Q: What does r2SCAN give for SrEu2Cl6 in I4/mmm (remark: the magnetic order is undecided)?
A: The net magnetic moment μ is 1.6 μB per atom.

Task: estimate the r2SCAN result for Fe2IrH in P-3m1.
Answer: energy of the lowest non-ferromagnetic order relative to the ferromagnetic state -59 meV per magnetic atom

Q: What does PBE give for EuRe4B4 in P4_2/n?
A: The largest site-resolved magnetic moment is 6.52 μB, the magnetisation μ0M is 0.00 T, the abs(P(EF)) is 0.0 % and the energy of the lowest non-ferromagnetic order relative to the ferromagnetic state is -1 meV per magnetic atom.

Task: estimate the r2SCAN result for Cr2B in I4/mcm.
Answer: density 6.88 g/cm^3, decomposition energy (negative if stable) 65 meV atom⁻¹, cohesive energy 4.61 eV/atom and D(EF) 0.71 per eV per atom
Experiment gives it a density of 6.53 g/cm³ (tetragonal).